DFT results

V3Cr5 in P4/mmm, (110) surface, 8.1 Å film
functional: PBEsol
specific surface energy: 3.34 J m-2

Cs2YbCl4 in I4/mmm, (100) surface, 5.3 Å film
functional: PBEsol
specific surface energy: 0.17 J m-2

Au3Mg2Ti in No. 123, (101) facet, 6.0 Å film
functional: TM
remark: doubtful: it includes the strain energy of another functional's geometry
specific surface energy: 1.53 J m-2

Co2InNi2Sb in No. 187, (11-20) facet, 4.2 Å film
functional: SevenNet-0 (machine-learned potential)
remark: not the ground state
specific surface energy: 0.78 J m-2

Fe4Hf5Mo in No. 123, (110) facet, 8.8 Å film
functional: PBEsol
specific surface energy: 2.45 J m-2

AuSn in Pnma, (100) surface, 13.0 Å film
functional: PBEsol
specific surface energy: 0.78 J m-2

B2InNb4P in No. 187, (11-20) facet, 4.9 Å film
functional: r2SCAN
specific surface energy: 2.65 J m-2

Zn2AlNO2 in Cmc21, (100) surface, 14.2 Å film
functional: TM
remark: doubtful: it includes the strain energy of another functional's geometry
specific surface energy: 1.03 J m-2

TiV5 in No. 12, (110) facet, 7.3 Å film
functional: PET-OMat-S (machine-learned potential)
specific surface energy: 2.29 J m-2

kotulskite (palladium monotelluride), (10-10) facet, 10.8 Å film
functional: r2SCAN
specific surface energy: 0.46 J m-2

CuNiTe in No. 216, (110) facet, 8.2 Å film
functional: MACE-MPA-0 (machine-learned potential)
specific surface energy: 0.58 J m-2

CoPt8 in No. 139, (110) facet, 5.8 Å film
functional: CHGNet 0.3.0 (machine-learned potential)
specific surface energy: 1.22 J m-2

VCoGe in Pnma, (010) surface, 3.6 Å film
functional: HSE06
remark: doubtful: it includes the strain energy of another functional's geometry
specific surface energy: 2.21 J m-2

Fe3MnNi in No. 107, (110) facet, 7.9 Å film
functional: PBEsol
specific surface energy: 2.69 J m-2

BaGaNiPd in No. 160, (11-20) facet, 6.4 Å film
functional: HSE06
remark: doubtful: it includes the strain energy of another functional's geometry
specific surface energy: 0.85 J m-2

Ta3Nb2W5 in P2/m, (110) surface, 9.5 Å film
functional: r2SCAN
specific surface energy: 3.35 J m-2